First-principles data

[r2SCAN meta-GGA] iridium (Ir) in Fm3̄m, in tension along [210], other stresses relaxed: d(Ir–Ir) (most elongated Ir–Ir bond, tensile strain ε = 0%) = 2.718 Å, d(Ir–Ir) (most elongated Ir–Ir bond, tensile strain ε = 1%) = 2.740 Å, d(Ir–Ir) (most elongated Ir–Ir bond, tensile strain ε = 2.5%) = 2.775 Å, d(Ir–Ir) (most elongated Ir–Ir bond, tensile strain ε = 5%) = 2.835 Å, d(Ir–Ir) (most elongated Ir–Ir bond, tensile strain ε = 7.5%) = 2.899 Å